* clean (100) surface of silicon with p(2×2) ordering of buckled dimers, Cl atom (bonded to Si of the surface; one of 2 alike) of reacted HfCl4 (split into Cl2Hf (on Si) and 2 × Cl (on Si)), coverage 0.85 × 10¹⁴ cm⁻²: r2SCAN+rVV10 (remark: other products may be lower) d(Cl–Si_surf) 2.07 angstrom, vertical offset Δz from the highest non-H atom of the pre-adsorption surface 1.6 angstrom